Computed values

reaction Co(cyclo[C(CHCH3)CHCHCHCH])(EtCp)* → Co(EtCp)* + cyclo[C(CHCH3)CHCHCHCH]* on Co/Si-terminated CoSi2(110) by r2SCAN+rVV10//rev-vdW-DF2 (remark: the same calculation in rev-vdW-DF2 missed its lab check) -> activation barrier from the adsorbed reactant 0.50 eV
single Ag adatom at a type-A step edge (square microfacet) of Zn(0001) by r2SCAN+rVV10 -> energy at the step's foot relative to the terrace -1.021 eV
cubic C (space group Fd-3m, #227), substitutional Ag dopant (Ag(C)), charge 0, spin 3/2, about Td symmetry, nucleus: C with 4 C at 1.54 to 1.56 Å, 2.96 Å from the atom with the most spin, mean of 12 alike by HSE06 hybrid DFT -> isotropic ¹³C hyperfine coupling a 3.66 MHz, axial ¹³C hyperfine coupling b (A∥ = a + 2b) -0.41 MHz, net spin on the atom (in its Voronoi cell) 0.015 electrons, net s spin on the atom (in its PAW sphere) 0.002 electrons, net p spin on the atom (in its PAW sphere) 0.010 electrons
gaseous YEt2(OH), name: diethyl(hydroxo)yttrium by B2GP-PLYP-D3(BJ)//ωB97X-D3(BJ) (remark: not checked against measurements) -> vertical ionization energy 7.66 eV, adiabatic ionization energy (the cation is rearranged) 6.97 eV, adiabatic electron affinity (the anion is rearranged) 0.45 eV, anion vertical detachment energy (the anion is rearranged) 0.76 eV
short-circuited ZrN(111)/Ga0.67Sc0.33N(0001)/ZrN(111) capacitor with a wurtzite film and N-terminated electrodes, monodomain film with 8 cation planes and abrupt contacts, minority cation ordered in zigzag chains, mismatch taken up by straining the rocksalt ZrN, contact at the tail end of P by r2SCAN+rVV10 (remark: not checked against measurements; an electrode reconstructed) -> areal density of contacts from the film's Sc to the electrode's Zr 7.0 per nm², shortest length of contacts from the film's Sc to the electrode's Zr 3.42 Å, mean length of contacts from the film's Sc to the electrode's Zr 3.42 Å
α-quartz O2Si, Ga-for-Si substitution paired with a Zr-for-Si substitution (Ga(Si)–Zr(Si)), charge 0, spin 1/2, about C1 symmetry, nucleus: Si with 4 O at 1.61 to 1.63 Å, 3.21 Å from the atom with the most spin by PBEsol on HSE06 geometries (remark: HSE06, which gave the structure, may spread the hole too far) -> net spin on the atom (in its Voronoi cell) 0.000 electrons
the gas-phase silylation WO2Cl2 + SiHCl3 → WO2(SiCl3)Cl + HCl by ωB97X-D3(BJ) -> activation entropy at 298 K and 1 bar (from separated reactants, singlet path) -160.0 J/(mol K), zero-point contribution to the activation enthalpy (from separated reactants, singlet path) -7.0 kJ/mol
monoclinic ZrO2 (space group P21/c), C on O's site next to Hf on Zr's site, charge -1, spin 1/2, on the O site with 4 Zr at a mean 2.21 Å, about C1 symmetry, nucleus: Hf with 6 O at 2.08 to 2.25 Å and 1 C at 2.23 Å, part of the defect, 2.23 Å from the atom with the most spin by DD-PBE0 on HSE06 geometries (remark: this charge is never the stable one) -> net spin on the atom (in its Voronoi cell) -0.001 electrons
Ti (space group P63/mmc), Ar trapped at a vacancy by r2SCAN+rVV10 on rescaled r2SCAN geometries (remark: not checked against measurements) -> log10 of the vacancies per host atom needed to trap half of the Ar (100 °C) -36.9, log10 of the vacancies per host atom needed to trap half of the Ar (400 °C) -21.3, log10 of the vacancies per host atom needed to trap half of the Ar (800 °C) -14.0
the reaction CH2NH* → CH2N* + H* on Al/Ru-terminated RuAl(110) by harmonic transition-state theory on rev-vdW-DF2 (remark: this method missed its lab check on barriers) -> log10 of the forward rate constant in s⁻¹ (200 °C) 7.6, log10 of the forward rate constant in s⁻¹ (300 °C) 8.6, log10 of the forward rate constant in s⁻¹ (400 °C) 9.3, log10 of the backward rate constant in s⁻¹ (300 °C, per site at unit coverages) 2.7, log10 of the reaction probability per collision from the gas (300 °C) 0.0
Nb(110) (clean surface), ordered monolayer of the carboxylic acid C7H6O2 (R-COOH → RCOO* + ½ H2, R = phenyl), surface density 3.72 molecules per nm², 2 in each cell by optB88-vdW on rev-vdW-DF2 geometries (remark: not checked against measurements; a carboxylate has bent over, and binds through its carbon too) -> reaction energy per molecule (from the uncoated surface and the gas, negative if favourable) -3.57 eV
a-Ga-Zn-O (cation ratio Ga:Zn = 1:5), O atom (of a hydroxyl; neighbours Zn at 1.92 Å (which has 4 O), Zn at 1.95 Å (4 O); H at 0.991 Å; 0.99 Å from the defect) at interstitial H (charge +1; as a hydroxyl; nearest metals Zn at 2.5 Å, Zn at 2.5 Å, Zn at 2.6 Å, Zn at 2.8 Å and Zn at 2.9 Å) by LAK with a full core hole on r2SCAN geometries (remark: such values missed their lab check; a learned potential made the glass; includes a lasting rearrangement of the glass) -> shift of the onset of the O K-edge absorption (relative to the same atom without the defect) 1.85 eV, shift of the centroid of the O K-edge absorption (relative to the same atom without the defect) 0.92 eV